DFT results

r2SCAN+rVV10//rev-vdW-DF2 predicts that the reaction Ir(MeCp)(chd)* → Ir(chd)* + (MeCp)* on Ir(111) precovered with 7.4 O per nm² (1.61 nm² cell, chd: 1,3-cyclohexadiene) (remark: the same calculation in rev-vdW-DF2 missed its lab check on clean surfaces' barriers; the path may rise further; any barrier to entering the layer is left out; only an estimate, as no saddle converged) has a transition-state energy referenced to the vapor-phase reactant of -0.39 eV.
r2SCAN gives F interstitial defect in amorphous InGaZnO₄ (fluoride-type F with three Zn nearest neighbors (1.98, 2.10, 2.28 Å), defect in the -1 state) (remark: a learned potential made the glass) a largest harmonic vibrational wavenumber with only the defect atoms free to move of 402 cm^-1 and a Bader partial charge on that fluorine of -0.80 e.